DFT results

- LiGd4H3Br8 (Pm), U: 5, valence: 3: r2SCAN+U, with Gd³⁺ and U = 5 eV r2SCAN+U band gap including 4f electrons 0.14 eV